At the r²SCAN level, tetragonal intermetallic Ti2MoIr (P4/mmm, tetragonal) shows a density of states at the Fermi level of 0.63 per eV per atom.
At the r²SCAN level, rhombohedral Ba2Pd6GaSb (barium palladium gallium antimonide) (R-3m, rhombohedral) shows a density of states at the Fermi level of 0.16 per eV per atom.
According to r²SCAN, cubic intermetallic HfV4W (F-43m, cubic) has a density of states at the Fermi level of 1.70 per eV per atom.
According to r²SCAN, orthorhombic Sr2Ir3Ge5 (strontium iridium germanide) (Ibam, orthorhombic) has a density of states at the Fermi level of 0.37 per eV per atom.
According to r2SCAN+rVV10, rhombohedral intermetallic SrCaRhGa (R3m, rhombohedral) has a density of states at the Fermi level of 0.68 per eV per atom.
At the r²SCAN level, Nb4InC2As (P-6m2) shows a density of states at the Fermi level of 0.42 per eV per atom.
According to r²SCAN, monoclinic intermetallic Pd2Ag2Bi (C2/m, monoclinic) has a density of states at the Fermi level of 0.35 per eV per atom.
At the r²SCAN level, Y3Ag2Sn4 (C2/m) shows a density of states at the Fermi level of 0.27 per eV per atom.